Calculations on defect-pyrochlore RbNbO3 (stress-free, space group Cc) with r²SCAN+rVV10 (remark: not checked against measurements; the defect-pyrochlore cell's phonons weren't tested) yield a shortest lattice parameter of 10.690 Å, a second-longest lattice constant of 10.704 Å, a length of the longest unit-cell vector of 10.727 Å, a V_cell/Z of 76.71 Å³ and a maximum atomic offset with respect to the ideal structure of 0.14 Å. Calculations on the reactant complex of the gas-phase insertion Nb(CH3)3Cl2 + SiF2 → Nb(SiF2CH3)(CH3)2Cl2 (singlet) with ωB97X-D3(BJ) yield a ΔS with respect to the free reactants at 298 K and 1 bar of -150.0 J/(mol K), a r(Cl–Si) for the extra bond linking the two reactants of 2.77 Å, a Mayer bond index of the additional Cl–Si bond joining the two reactants of 0.24 and a q_Hirshfeld (first reactant fragment) of 0.10 e. With ωB97X-D3(BJ), we obtain for the gas-phase ligand exchange In(CH3)3 + Si(CH3)3(N(CH3)2) → In(N(CH3)2)(CH3)2 + Si(CH3)4 a ΔS_rxn at 298 K and 1 bar of -36.0 J/(mol K) and a zero-point energy correction to the reaction enthalpy of 2.5 kJ/mol. Calculations on an intermediate of the gas-phase protolysis Ir(hfac)(CO)2 + HI → IrI(CO)2 + Hhfac (singlet, whose only reacting bonds are the old Ir-O and the new Ir-I; Hhfac: hexafluoroacetylacetone (enol), hfac: hexafluoroacetylacetonate) with ωB97X-D3(BJ) yield a d(Ir–O) for the bond broken by the reaction of 2.07 Å, an Ir-O MBO (bond broken on reaction) of 0.68, a d(H–I) for the bond broken by the reaction of 2.98 Å, a H-I MBO (bond broken on reaction) of 0.04, an Ir–I separation for the bond created by the reaction of 2.62 Å and a MBO(Ir–I) for the bond formed during the reaction of 0.79. Calculations on a Lu atom occupying a Hf lattice site in monoclinic hafnium oxide (charge +1, spin 1, about C1 symmetry, nucleus: O with 3 Hf at 2.05 to 2.15 Å, 2.66 Å from the atom with the most spin) with DD-PBE0 on HSE06 geometries (remark: a lower, rearranged state exists; the sign means little, as η is near 1) yield a ¹⁷O quadrupole coupling constant of -1.06 MHz. Calculations on an intermediate of the gas-phase oxidative addition Ir(EtCp)(CO) + SiH2Cl2 → IrH(SiHCl2)(EtCp)(CO) (triplet, with both the old and the new bonds) with PW6B95-D3(BJ)//ωB97X-D3(BJ) (remark: not checked against measurements; strong spin-orbit coupling is left out) yield a relative enthalpy at 298 K (vs. separated reactants) of -27.6 kJ/mol. With DFT (PBEsol), we obtain for a (001) superlattice of perovskite SrZrO3 and BaZrO3 (1 and 1 cation planes in turn, stress-free, space group P21/m, pseudocubic axes a ≤ b) (remark: the same calculation in r2SCAN+rVV10 missed its lab check) a frequency of the soft mode polarized along a of 119 cm-1, a soft-mode frequency along the b axis of 105 cm-1, a soft-mode wavenumber along c of 105 cm-1, a soft-mode dielectric strength normalised to the sum over all polar phonons (E ∥ a) of 0.23, a soft-mode dielectric strength normalised to the sum over all polar phonons (E ∥ b) of 0.18 and a soft-mode fraction of the ionic dielectric tensor component ε_ion,cc of 0.19. With rev-vdW-DF2, we obtain for atomic O on the Si-terminated MnP-type RhSi(011) surface (axes b < a < c, the most weakly bound atom of an adsorbed layer of 5.1 O atoms/nm² (4 per cell), with the others left on the surface, most stable site) (remark: metastable, as a structure with a displaced host atom lies lower) a maximum displacement of a substrate atom due to all O atoms in the supercell of 1.18 Å and a total strain energy of the substrate in the simulation cell, arising from all its O atoms of 3.12 eV. With harmonic transition-state theory on rev-vdW-DF2, we obtain for cyclo[C(CH2)CHCHCHCH]* + O* → cyclo[C(CH)CHCHCHCH]* + OH* on Rh(100) (remark: this method missed its lab check on barriers) a log10(k_f/s⁻¹) at 200 °C, per site at unit coverages of -1.0, a log10(k_f/s⁻¹) at 300 °C, per site at unit coverages of 1.3, a log10(k_f/s⁻¹) at 400 °C, per site at unit coverages of 3.0 and a log₁₀(k_−1/s⁻¹), reverse step, per site with θ = 1 for each reacting adsorbate, T = 300 °C of 3.6. With PBEsol on r²SCAN geometries, we obtain for Fe on C's site in V2AlC (P63/mmc) (remark: not checked against measurements) a heat of solution of iron (references: bulk Fe, diamond-phase carbon) of 4.53 eV. Calculations on a C atom occupying an As lattice site neighboring a Ga vacancy defect in zinc-blende gallium arsenide (net spin 2 μB at charge -2 and 1 μB at charge -3) with r²SCAN + one-dimensional multiphonon theory with HSE06 coupling (remark: the pair isn't bound at some charges; from an extrapolated curve; other routes probably dominate; such values missed their lab check badly, and real capture can be far faster) yield a hole capture cross section by direct multiphonon emission at 300 K for the defect in charge state -3 of 3.4e-20 cm². With DFT (r2SCAN), we obtain for Ta at the Σ19 (331)[1-10] symmetric tilt grain boundary in fcc Cu (substituting for Cu, 3.59 solute atoms per nm²) a nearest-neighbor Ta-Ta distance (shortest) of 2.53 Å, a shortest tantalum-copper distance of 2.74 Å, a Bader partial charge on the Ta solute of 0.84 e and a grain boundary expansion relative to the clean boundary, measured along the boundary normal of 0.12 Å.